Calculated properties

a vacant Al site close to the coherent, pseudomorphic Al0.25Ga0.75N/GaN(0001) interface (6.1-Å depth in Al0.25Ga0.75N relative to interface 2, where Al0.25Ga0.75N meets the (000-1) N-face of GaN, 4 bonds to N) was studied in HSE06 hybrid DFT (remark: one site in one model; the defect moves or rebonds away from this site; this method missed its lab check), where its effective Hubbard correlation energy U of the defect at charge +3 equals 0.96 eV. Within r2SCAN meta-GGA, a Sc_Ti center in anatase (TiO2) is found to have a Q_Bader(Sc), q = +1 of 2.12 e. Within r2SCAN meta-GGA, K on W's site in amorphous Ta40W35Si25 (mean over sites) (remark: not checked against measurements; a learned potential made the glass; only 2 sites gave a value) is found to have an E_sub with μ_K and μ_W set to the bulk elements of 5.74 eV. an intermediate of the gas-phase addition Nb((CH3)3CN)(N(CH3)2)3 + BCl3 → Nb(BCl2NC(CH3)3)(N(CH3)2)3Cl (spin multiplicity 1, containing both the breaking and the forming bonds) was studied in PBE0-D3(BJ)//ωB97X-D3(BJ) (remark: not checked against measurements), where its relative enthalpy at 298 K (vs. separated reactants) equals -138.1 kJ/mol. Within ωB97M-V/C-PCM//B3LYP-D4, Si-H bond breaking by aqueous OH⁻ etchant on silicon (Si(SiH3)3-H cluster model) (associative attack at 1 molar etchant, with 2 more water molecules included explicitly) (remark: this method missed its lab check) is found to have a ΔG(separated reactants → reactant complex) at 25 °C of 37.3 kJ/mol, a relative Gibbs energy of TS1 (Si-O formation, 25 °C, separated reactants taken as zero) of 29.7 kJ/mol, a Gibbs free energy at 25 °C of adduct intermediate Int1 referenced to the infinitely separated reactants of 8.1 kJ/mol, a Gibbs free energy change ΔG on going from the separated reactants to the second TS (Si–H scission) at 25 °C of 56.6 kJ/mol, a ΔG of the second intermediate vs. separated reactants (bond broken, new group bound to the center, 25 °C) of 45.8 kJ/mol and a product-complex free energy at 25 °C, referenced to the free reactants of -56.9 kJ/mol. Within ωB97X-D3(BJ), the gas-phase oxygen transfer IrCp + N2O → IrOCp + N2 is found to have an Ir–O internuclear separation for the new bond in the first-listed product of 1.71 angstrom, a Mayer bond order of the new Ir-O bond in the first product of 2.10 and an Ir Hirshfeld charge (first product) of 0.16 e. An O atom (bonded to 2 In and 1 Ga; 2.74 Å from the defect) at interstitial H (charge -1; as H on metal; nearest metals In at 1.7 Å, Ga at 2.4 Å, Ga at 2.9 Å, In at 2.9 Å and In at 3.2 Å) in amorphous multicomponent oxide with In, Ga and Zn cations in a mole ratio of 3:1:1 was studied in HSE06 on r2SCAN geometries (remark: such values missed their lab check; a learned potential made the glass; usually not the lowest form at this charge), where its ¹⁷O QCC (C_Q) equals -3.40 MHz. Within ωB97M-V/C-PCM//B3LYP-D4, the aqueous cleavage of the Si-C bond of SiF3-C(SiH3)3 (a cluster model of SiC or SiCO) by F⁻ (3 further explicit waters, etchant at 1 mol/L, associative path) (remark: this method missed its lab check) is found to have a product-complex free energy at 25 °C, referenced to the free reactants of -104.4 kJ/mol. the aqueous cleavage of the Si-O bond of SiF3-OSiF3 (a cluster model of SiO2) by OH⁻ (3 further explicit waters, etchant at 1 mol/L, associative path) was studied in r2SCAN-D4/SMD//B3LYP-D4 (remark: this method missed its lab check; the change with temperature is unreliable), where its log10 k (Eyring, per bond, k in s⁻¹, 80 °C, 1 M etchant) equals 6.6. Within rev-vdW-DF2, NiCp(NO) adsorbed on Si-terminated NiSi2(111) precovered with 5.2 I per nm² (slab cell with a surface area of 1.15 nm²) (remark: an adsorbed state may be short-lived) is found to have a sum of net atomic Bader charges over the adsorbate of -0.98 e, an adsorption-induced work function change of -0.33 eV and a highest harmonic vibrational frequency of the adsorbate of 3169 cm-1. Within ωB97M-V//r2SCAN+rVV10, the reaction Al* + CH3CN(g) → Al(CH3CN)* at the added Al atom (originally bonded to 5 F) on α-AlF3(01-12) with a single AlF3 ad-unit (1.92 nm² slab cell) (remark: not checked against measurements; a state may be metastable) is found to have an energy change on ligand uptake of -0.76 eV. The N_Ge–Sn_Ge center in Ge (at the measured lattice, charge 0, C3v symmetry, local vibrational mode: the highest of 2) was studied in r2SCAN meta-GGA, where its harmonic vibrational frequency equals 406 cm-1, its vibrational wavenumber in the harmonic approximation using a cell with 64 sites and a single k point equals 425 cm-1 and its harmonic vibrational frequency with the defect's ¹⁴N replaced by ¹⁵N equals 393 cm-1. The N_P–O_P center in GaP (gallium phosphide) (charge -1, C1 symmetry, local vibrational mode: the highest of 5) was studied in HSE06 at r2SCAN's lattice (remark: the cell may be too small), where its vibrational wavenumber in the harmonic approximation using a cell with 64 sites and a single k point equals 542 cm-1. the elementary step Al(CH3)2Cl2* + NiCl* → Al(CH3)Cl2* + Ni(CH3)Cl* on Al-terminated NiAl(100) was studied in rev-vdW-DF2 (remark: this method missed its lab check; the saddle is only one stage's, and another may be higher; DFT didn't follow the whole path), where its activation barrier with respect to the separately adsorbed reactants equals 0.36 eV. the dissociation of adsorbed CH3OH into adsorbed CH3O and H on O-precovered Mo(110) (10.7 O atoms per nm²) (slab cell with a surface area of 1.12 nm²) was studied in harmonic transition-state theory on r2SCAN+rVV10//rev-vdW-DF2 (remark: the same calculation in rev-vdW-DF2 missed its lab check on clean surfaces' barriers; the layer rearranges into a lower form than its reference; the layer has a lower arrangement that the search missed), where its log10 of the backward rate constant in site⁻¹ s⁻¹ at 300 °C and unit coverages equals -4.7. The reaction HBr(g) → Br(surface) + 1/2 H2(g) on Ir(100) slab, initially bare, with Br surface coverage of 6.8 atoms per square nanometre (1.18 nm² slab cell) was studied in RPBE//r2SCAN+rVV10 (remark: r2SCAN+rVV10 missed its lab check), where its mean energy change of the reaction on going from zero to this coverage equals -0.91 eV. Si3H8* dissociation to SiH3SiHSiH3* + H* over Si-terminated HfSi(210) (lattice constants b < c < a) was studied in harmonic transition-state theory on optB88-vdW//rev-vdW-DF2 (remark: the same calculation in rev-vdW-DF2 missed its lab check on barriers; the barrier may be too low, as DFT didn't follow the whole path), where its log10 of the backward rate constant in site⁻¹ s⁻¹ at 300 °C and unit coverages equals 7.4 and its reactive sticking coefficient at 300 °C (log10) equals 0.0. A Zn atom (bonded to 3 O; to 4 O without the defect; 2.38 Å from the defect) at an O vacancy holding one H (charge +1; as H on metal; the missing O was bonded to 2 In and 1 Zn; nearest metals In at 2.1 Å, Zn at 2.5 Å, Zn at 2.6 Å, In at 2.7 Å and Zn at 3.2 Å) in amorphous In-Ga-Zn oxide (In:Ga:Zn = 2:1:2) was studied in r2SCAN meta-GGA (remark: such values missed their lab check; a learned potential made the glass), where its electric quadrupole interaction constant C_Q(⁶⁷Zn) equals 54.5 MHz and its asymmetry parameter η of the electric field gradient tensor equals 0.23. Within r2SCAN+rVV10, the reaction O-GaMe2* + OH → O-GaMe(CH2)* + H2O (hydrogen abstraction by a radical; following O-H* + GaMe3 → O-GaMe2* + CH4; the grafted Ga is bonded to one O and one OH of the surface) on (101)-oriented alpha-cristobalite SiO2 with a silanol number of 4.9 OH/nm2 (all single silanols) (A_cell = 1.63 nm²) (remark: the saddle may be that of another motion) is found to have a change in zero-point energy from the adsorbed initial state to the transition state of -0.05 eV and a zero-point energy correction to the transition-state energy relative to the separated reactants of 0.04 eV. A Cl atom (bonded to 3 Zn of the surface) of reacted TiCl4 (split into Cl3Ti (on F, O and Zn) and Cl (on Zn)) on fluorinated wurtzite ZnO(10-10), with 11.9 F per nm² (coverage 0.75 per nm²) was studied in r2SCAN+rVV10 (remark: the surface is metastable, as it has a lower form; other products may be lower), where its minimum Cl–Zn bond distance to the substrate equals 2.34 angstrom, its Cl-Zn bond length to surface (max) equals 2.48 angstrom and its z − z(top heavy atom of the adsorbate-free surface) equals -0.8 angstrom. Within LAK ΔSCF on r2SCAN geometries, a Ta atom (bonded to 5 C at 2.15 to 2.29 Å; 2.4 Å from the defect's centre; 4.4 Å into the electrode from the electrode's outer plane) at a C vacancy (4.4 Å into the electrode from the electrode's outer plane) in a stack of m-HfO2(001) between two TaC(001) contacts (remark: atoms' shifts narrowly missed their lab check; one small model of the interface; the stack has a lower, rebuilt form) is found to have a Ta 4f BE shift vs. TaF5(g) (solid from E_F, gas from E_vac) of -12.13 eV and a ΔBE of Ta 4f (reference: mean line inside the electrode, defect absent) of -0.29 eV. An Ag_Ge center in argutite (GeO2) (charge 0, spin 1/2, about D2h symmetry, nucleus: O with 2 Ge at 1.86 to 1.90 Å and 1 Ag at 1.97 Å, 1.97 Å from the atom with the most spin, mean of 4 alike) was studied in PBEsol on HSE06 geometries, where its isotropic hyperfine parameter a for ¹⁷O equals -16.3 MHz, its anisotropic ¹⁷O hyperfine coupling constant b (A∥ = a + 2b) equals -6.91 MHz, its quadrupolar coupling constant χ of oxygen-17 equals 9.89 MHz and its spin-up minus spin-down electron count in the atom's Voronoi cell equals 0.038 electrons. gaseous PMe2(NEt2) (name: (diethylamino)dimethylphosphine) was studied in binary-encounter-Bethe (BEB) theory on G0W0 levels//ωB97X-D3(BJ) (remark: not checked against measurements), where its electron-impact total ionization cross section (TICS) at 70 eV equals 24.9 Å², its electron-impact total ionization cross section (TICS) at 100 eV equals 23.9 Å², its electron-impact total ionization cross section (TICS) at 200 eV equals 18.6 Å², its electron-impact total ionization cross section (TICS) at 500 eV equals 10.7 Å² and its electron-impact total ionization cross section (TICS) at 1000 eV equals 6.47 Å². Within HSE06 + one-dimensional multiphonon theory, the B_Ga–V_N center in GaN (gallium nitride) (M_tot = 1 μ_B at q = +2, M_tot = 0 μ_B at q = +1, metastable state at q = +1) (remark: one charge is never the lowest (negative U); other routes probably dominate; such values missed their lab check badly, and real capture can be far faster) is found to have an electron capture cross-section σ_n at 300 K via direct multiphonon emission, defect charge q = +2 before capture of 5.1e-19 cm², an electron capture cross-section σ_n at 150 K via direct multiphonon emission, defect charge q = +2 before capture of 2.2e-20 cm², an electron capture cross-section σ_n at 450 K via direct multiphonon emission, defect charge q = +2 before capture of 6.9e-18 cm², an electron trapping coefficient at 300 K via direct multiphonon emission, trap charge state +2 prior to capture of 1.3e-11 cm³/s and a thermal activation energy of σ_n near 300 K, electron capture at q = +2 of 0.15 eV.